Computed values

## wurtzite ZnO (P63mc), Mn on Zn's site, charge +1, spin 2, about Cs symmetry, nucleus: Zn with 4 O at 1.95 to 2.00 Å, 3.32 Å from the atom with the most spin, mean of 2 alike
PBEsol on HSE06 geometries results
⁶⁷Zn quadrupolar coupling constant C_Q: 10.7 MHz
site spin magnetisation (Voronoi-cell integration): 0.011 electrons

## the gas-phase reaction RhCp(CO)2 + H2 → RhH(CO)2 + CpH
ωB97M-V//PBE0-D3(BJ) results
remark: not checked against measurements
molar enthalpy of reaction, Δ_rH_m, at 298 K: 169.9 kJ mol⁻¹
Δ_rG (298 K, 1 bar): 150 kJ mol⁻¹
Δ_rG (500 K, 1 bar): 136 kJ mol⁻¹
Δ_rG (700 K, 1 bar): 123 kJ mol⁻¹

## α-cristobalite SiO2(101) with 4.9 single silanols per nm², etch step (*O)Si(OH)3 + HF(g) → *OH + SiF(OH)3(g) (HF breaking the last Si-O back bond; once the site has reacted with 2 H2O), 1.63 nm² cell
transition-state theory on HSE06-D3(BJ)//r2SCAN+rVV10 with a ωB97M-V cluster correction results
remark: r2SCAN+rVV10 missed its lab check on barriers
log10 of the reaction rate per free site in s⁻¹ from the gas phase at 1 Torr and 250 °C: -6.9
log10 of the reaction rate per free site in s⁻¹ from the gas phase at 1 Torr and 600 °C: -3.4
log10 of the forward rate constant (s⁻¹) at 25 °C, starting from the adsorbed reactant: -14.0
log10 of the forward rate constant (s⁻¹) at 250 °C, starting from the adsorbed reactant: -2.8
log10 of the forward rate constant (s⁻¹) at 600 °C, starting from the adsorbed reactant: 3.2

## AlHF2 adsorbed on the Mo (110) facet
r2SCAN+rVV10//rev-vdW-DF2 results
remark: the same calculation in rev-vdW-DF2 missed its lab check; a bond is so stretched that an adsorbate may be little more than its pieces
energy of adsorption (negative = exothermic): -2.80 eV
energy of formation from Al(s), HF(g) and H2(g): -4.97 eV